MgGa2SnN4 (I-42m) by DFT-r2SCAN -> mass density 5.58 g/cm^3, energy above the convex hull of competing phases 43 meV/atom, cohesive energy of the solid 4.24 eV/atom
In3Te (Imma) by r²SCAN+rVV10 -> formation energy from the elements -0.17 eV/atom
Os2TaAl (Fm-3m) by DFT-r2SCAN -> B0 291 GPa
Cr4SiSe8 (F-43m) by Boltzmann equation in r²SCAN (remark: without scattering by spins) -> κL anisotropy (max/min) at 300 K from the r²SCAN phonon BTE 1.00, lowest directional κL at 300 K (r2SCAN, phonon BTE) 7.69 W/m·K, r²SCAN-calculated mean κph at 300 K 7.69 W/m·K
W5N6 (P6_3/mcm) by DFT-r2SCAN -> formation energy from the elements -0.35 eV/atom
Sc6Mg2N (Fm-3m) by DFT-PBEsol -> B0 66 GPa
ternary skutterudite Ge3Ir2Se3 (R-3) by r²SCAN+rVV10 (remark: without LO-TO splitting) -> maximum zone-center phonon frequency (no LO-TO splitting) 315 1/cm
BiSb3Te6 (Pm) by phonons at Γ and the response to a field (r²SCAN+rVV10) -> AMSET input static dielectric constant ε0 118.9, polar phonon effective energy ħω_eff 17 meV